Computed values

## amorphous InGaZnO4, O atom (neighbours In at 2.07 Å (which has 5 O), Zn at 2.08 Å (4 O), In at 2.12 Å (5 O); 2.0 Å from the defect) at an O vacancy holding one H (charge -1; as H on metal; the missing O was bonded to 3 In and 1 Zn; nearest metals Zn at 1.5 Å, Zn at 1.7 Å, Zn at 1.8 Å, Zn at 2.4 Å and Zn at 3.2 Å)
LAK ΔSCF on r2SCAN geometries results
remark: not checked against measurements; a learned potential made the glass; metals trap two of the electrons, and in HSE06 such forms are almost never as stable as charge +1; includes a lasting rearrangement of the glass; without the cell's charged background, about 0.2 eV higher per unit of positive charge
O 1s core-level binding energy shift relative to the O average in the defect-free film: -1.29 eV

## amorphous SiO2 with a surface Si-CH3 density of 4.1 nm⁻², O atom (bonded to C and Hf, and to Si of the surface) of intact adsorbed Hf(OMe)4, coverage 0.69 per nm²
r2SCAN on r2SCAN+rVV10 geometries results
remark: one small patch, and a learned potential made the glass
initial-state Bader charge of O (no core hole): -1.34 e
Q_Bader of O (final state, incl. core-hole charge): -0.79 e
increase in the adsorbate's Bader electron population with the core hole (an overestimate of the charge transfer): 0.16

## monoclinic HfO2(010) between W(110) electrodes, Hf atom (bonded to 5 O at 2.02 to 2.50 Å and 1 W at 2.92 Å; 2.5 Å into the monoclinic HfO2(010) from the electrode's outer plane) in a stack
LAK ΔSCF on r2SCAN geometries results
remark: atoms' shifts narrowly missed their lab check; one small model of the interface; a final state screened by an electron from the metal, up to 1 eV under the poorly screened one; the oxide's binding energies are probably too high
Hf 4f BE shift vs. HfF4(g) (solid from EF, gas from E_vac): -9.70 eV

## reaction Ti(NH)I4* + H* → Ti(NH)I3* + HI* on the N/Ti-terminated TiN(100) surface
rev-vdW-DF2 results
remark: this method puts whole depositions too far uphill
ΔrE for separately adsorbed species: 0.13 eV

## In-doped wurtzite GaN with In on 8.33% of cation sites, (0001) film at +2% biaxial strain, one quasi-random Ga44In4N48 cell
r2SCAN+rVV10 results
remark: not checked against measurements
electromechanical coupling coefficient k_t²: 3.4 %

## o-hafnium oxide (space group Pca21, No. 29), vacancy-C pair (V_O–C_O), charge -1, spin 1/2, on the O site with 3 Hf at a mean 2.10 Å and the O site with 4 Hf at a mean 2.18 Å, about C1 symmetry, nucleus: Hf with 6 O at 2.09 to 2.21 Å, with the most spin
PBEsol on HSE06 geometries results
remark: hardly checked against measurements for such a metal; this charge is never the stable one; the electron may be partly the host's own; the orbital term is left out, and may be large; the isotropic part lacks core polarization
¹⁷⁷Hf isotropic hyperfine parameter a_iso: 283 MHz
¹⁷⁷Hf anisotropic hyperfine parameter b (A∥ = a + 2b): 15.5 MHz

## clean Ru(0001) surface, reaction Hf(NMe2)4 → C8H23HfN4* + H* (by C-H scission; Hf(NMe2)4 = tetrakis(dimethylamido)hafnium) at a full inhibitor layer of bis(dimethylamino)dimethylsilane (bound by SiMe2(NMe2)2 → SiC6H17N2* + ½ H2; 1.9 per nm²), 1.57 nm² cell, gas at 10 Pa
transition-state theory on rev-vdW-DF2//r2SCAN+rVV10 results
remark: not checked against measurements; assumes that the H is carried off; the inhibitors move aside, over an unknown barrier; with estimated vibrations
base-10 logarithm of the per-site net rate in s⁻¹ at 150 °C, assuming no competing reactions: -14.8
base-10 logarithm of the per-site net rate in s⁻¹ at 250 °C, assuming no competing reactions: -13.3
base-10 logarithm of the per-site net rate in s⁻¹ at 350 °C, assuming no competing reactions: -12.2

## otherwise H-covered 3C-SiC(001)-2×1, band of the C-H stretch of CH bonded to C and Si (2 modes per cell) at the reacting site after the step C2H2(g) → C2H2* (at the two atoms of one dimer (bare Si and bare Si)), 1.5 nm² cell
PBEsol results
remark: the product may have lower forms
intensity-weighted band centre (harmonic): 3026 cm-1